Simulation summary

## monoclinic Cu2CdSnSe3Te (space group Cm, #8), (010) plane strained biaxially by -1.5%, remaining dimensions unchanged
LAK results
computed band gap: 0.3 eV